First-principles data

We ran hybrid DFT (HSE06) on BaPbZr2O6 in Cm and found that its theoretical max. energy gap near E_F is 4.959 eV and its theoretical E_LUMO − E_HOMO is 4.959 eV.
We ran r2SCAN+rVV10 on a neutral Se vacancy in trigonal TaPtSe2Te2 in No. 164 (relative to the pure elements, supercell of 24 atoms) and found that its formation enthalpy is 2.16 eV.
When a neutral Sc vacancy (8-fold site) in Sc4Ag2CuAl in R-3m (32-atom cell) is calculated with DFT (r2SCAN), the DOS within ~0.4 eV of E_F is 0.747 states/eV per atom.
We ran DFT (r2SCAN) on monoclinic Cd4MgSTe2Se2 in No. 12 and found that its volume per atom is 24.2 Å3/atom.
When a neutral N vacancy (2-fold site) in orthorhombic SrN6 in No. 70 (supercell size: 56 atoms, chemical potential limit: N-rich) is calculated with DFT (r2SCAN), the formation enthalpy is 0.68 eV.
We ran MS-PBEl on S substituting for Te in tetragonal ScPd5Te in No. 123 (on 1 of 4 sublattice sites) (remark: doubtful: it includes the strain energy of another functional's geometry) and found that its substitution energy E_sub is 0.83 eV.
When neutral interstitial Ar in rhombohedral CsAlC2O6 in No. 148 (relative to the pure elements, supercell of 40 atoms) is calculated with DFT (LDA) (remark: doubtful: it includes the strain energy of another functional's geometry), the formation enthalpy is 0.94 eV.
We ran rev-vdW-DF2 on a neutral native Pt interstitial in trigonal TiPtS4 in No. 164 (calculated in a cell of 24 atoms) and found that its displacement d_max of the most displaced host atom is 0.182 Å.
When Bi substituting for Te (3-fold site) in RuFeTe4 in P2/m (1 in 16) is calculated with vdW-DF2, the theoretical E_LUMO − E_HOMO is 0.000 eV.
We ran DFT (PBEsol) on a monoclinic Cd6S5Te(100) slab in No. 5 (18.9 Å thick film) and found that its surface formation energy is 0.42 J/m².
We ran DFT (PBEsol) on Na3LiAu4Br8 in R-3m and found that its enthalpy of formation is -0.84 eV/atom.
We ran DFT (r2SCAN) on Pb substituting for Nb in NbAu2 in P6/mmm (1 in 9) and found that its a-axis lattice constant is 4.701 Å, its lattice constant c is 2.765 Å, its ⟨d⟩ from the doped site to its 14 NNs is 3.054 Å and its relative change in volume per atom is 2.519 %.
When a neutral La vacancy (9-fold site) in La8Sn5P in I-4 (28-atom cell) is calculated with r2SCAN+SOC, the DOS within ~0.4 eV of E_F is 0.535 states/eV per atom.
When tetragonal Ta2WO6 in No. 136 is calculated with TM, the DOS within ~0.4 eV of E_F is 0.316 states/eV per atom.
When a neutral In antisite on the Al site in orthorhombic In2AlP3 in No. 20 (calculated in a cell of 24 atoms) is calculated with DFT (PBEsol), the theoretical max. energy gap near E_F is 1.250 eV and the theoretical E_LUMO − E_HOMO is 1.250 eV.
When LaY2ScO6 in Cm is calculated with DFT (r2SCAN), the enthalpy of formation is -3.73 eV/atom.